{"formula": "CsU(AsO4)2", "sg": "P-3m1", "xc": "r2SCAN+U", "electron density of states mass [m_e]": 5.6, "effective density of conduction states at 300 K [per cm³]": 3.3e+20, "distance to the next conduction band of its spin [eV]": 0.12, "hole density of states mass [m_e]": 27, "effective density of valence states at 300 K [per cm³]": 3.5e+21, "distance to the next valence band of its spin [eV]": 0.36}
{"formula": "La3Rh2Zn4", "sg": "C2/m", "xc": "r²SCAN", "permittivity at 633 nm (ε1)": -4.0, "permittivity at 633 nm (ε2)": 14}
{"formula": "YPd2Bi", "sg": "Pmmn", "xc": "r²SCAN", "reflectance (450 nm) [%]": 40, "reflectance (550 nm) [%]": 48, "reflectance (633 nm) [%]": 57, "reflectance (650 nm) [%]": 58}
{"formula": "KTlFeCl5", "sg": "C2/c", "xc": "HSE06", "sizes of the largest moments within atomic spheres (Fe) [μB]": 3.92, "sizes of the largest moments within atomic spheres (Cl) [μB]": 0.15}
{"formula": "V2Pd9Ga", "sg": "P4/mmm", "xc": "r²SCAN", "electrons per atom (filled shells, Ga 4p)": 2.0, "band centre from the Fermi level (filled shells, Ga 4p) [eV]": -3.99}
{"formula": "Rb2CeSm2Se6", "sg": "C2/m", "xc": "r2SCAN+rVV10 shifted to the HSE06 gap", "refractive index at long wavelengths": 2.30, "electronic permittivity": 5.28, "refractive index at 589 nm": 2.60, "birefringence at long wavelengths": 0.243, "birefringence at 589 nm": 0.475, "onset of direct absorption at 1 per μm [eV]": 2.30}
{"formula": "Zr2PdGa3", "sg": "P63/mmc", "xc": "r²SCAN", "electrons per atom (filled shells, Zr 4d)": 3.1, "band centre from the Fermi level (filled shells, Zr 4d) [eV]": -1.84, "electrons per atom (filled shells, Pd 4d)": 9.2, "band centre from the Fermi level (filled shells, Pd 4d) [eV]": -3.74, "electrons per atom (filled shells, Ga 4s)": 1.0, "band centre from the Fermi level (filled shells, Ga 4s) [eV]": -7.19}
{"formula": "Fe3Pd5", "sg": "P4/mmm", "xc": "r²SCAN", "magnetic moment [μB/atom]": 1.41}
{"formula": "La3Mg2Pt3", "sg": "P63/mcm", "xc": "r²SCAN", "quadrupole coupling size (Mg) [MHz]": 0.659, "highest NQR line (Mg) [MHz]": 0.198}
{"formula": "CaMg14MnO16", "sg": "P4/mmm", "xc": "r2SCAN+U", "quadrupole coupling size (Mn) [MHz]": 6.17, "highest NQR line (Mn) [MHz]": 1.85}
{"formula": "MgAg6Zn12", "sg": "R-3m", "xc": "r²SCAN", "states at the Fermi level [per eV per atom]": 0.21}
{"formula": "Hf4Co3Cu", "sg": "Pmm2", "xc": "r²SCAN", "resistivity times mean free path along worst axis [×10⁻¹⁶ Ω m²]": 33.2}